{"compound": "Cu6TiGeS8", "space_group": "F-43m", "method": "r2SCAN", "field gradient Vzz (Cu) [×10²¹ V/m²]": -0.70, "field gradient's asymmetry (Cu)": 0.60, "quadrupole coupling size (Cu) [MHz]": 3.70, "highest NQR line (Cu) [MHz]": 1.96, "field gradient Vzz (Ti) [×10²¹ V/m²]": 0.00, "field gradient Vzz (Ge) [×10²¹ V/m²]": 0.00}
{"compound": "C13H13O5PW", "space_group": "P-1", "method": "r2SCAN+rVV10", "hole mass (at 4° from [1−10]) [m_e]": 2.8, "hole mass (at 16° from [110]) [m_e]": 11, "hole mass (at 6° from the normal to the ab plane) [m_e]": 27}
{"compound": "SrAu9Al2", "space_group": "I41/amd", "method": "r2SCAN", "mean Bader charge (Sr) [e]": 1.52, "mean Bader charge (Au) [e]": -0.58, "mean Bader charge (Al) [e]": 1.86}
{"compound": "calcium nickel rhodium oxide Ca2NiRhO6", "space_group": "C2/m", "method": "r2SCAN+U", "hole mass (at 15° from the normal to the bc plane) [m_e]": 4.2, "hole mass (along b) [m_e]": 7.0, "hole mass (at 15° from c) [m_e]": 13}
{"compound": "C14H7F4NO", "space_group": "P-1", "method": "r2SCAN+rVV10", "nearest neighbours (C–H) [Å]": 1.08, "nearest neighbours (C–F) [Å]": 1.33, "nearest neighbours (C–N) [Å]": 1.33, "nearest neighbours (C–O) [Å]": 1.35, "nearest neighbours (C–C) [Å]": 1.36}
{"compound": "intermetallic Ba6PtZn", "space_group": "P-31c", "method": "r2SCAN", "formation energy [eV/atom]": -0.31}
{"compound": "potassium actinium telluride KAcTe4", "space_group": "P4/nbm", "method": "r2SCAN+rVV10", "field gradient Vzz (Te) [×10²¹ V/m²]": 75.5, "field gradient's asymmetry (Te)": 0.10}
{"compound": "Ca2AgZn16", "space_group": "R3m", "method": "r2SCAN", "plasma frequency [eV]": 4.71, "rms Fermi velocity [×10⁵ m/s]": 6.76, "resistivity times mean free path [×10⁻¹⁶ Ω m²]": 16.0, "lowest plasma frequency [eV]": 4.44, "highest plasma frequency [eV]": 5.21, "resistivity times mean free path along best axis [×10⁻¹⁶ Ω m²]": 13.6}
{"compound": "intermetallic TaCo9Al2", "space_group": "P4/mmm", "method": "r2SCAN", "unscreened plasma energy of free electrons [eV]": 4.12, "least unscreened plasma energy over polarisations [eV]": 2.37, "lowest plasmon [eV]": 17.01, "plasmonic quality −ε1/ε2 at 633 nm": 0.03, "sunlight absorbed by an opaque piece [%]": 41, "daylight through a 10 nm film [%]": 22}
{"compound": "intermetallic Ba12PtAu6", "space_group": "R-3", "method": "r2SCAN", "states at Fermi level with spin-orbit coupling [per eV per atom]": 0.82}
{"compound": "Na3ScI4Br2", "space_group": "C2", "method": "r2SCAN+rVV10", "formation energy [eV/atom]": -1.57}
{"compound": "intermetallic Pd2Sn", "space_group": "P6_3/mmc", "method": "r2SCAN", "mean Bader basin volume (Pd) [Å³]": 17.0, "mean Bader basin volume (Sn) [Å³]": 16.3}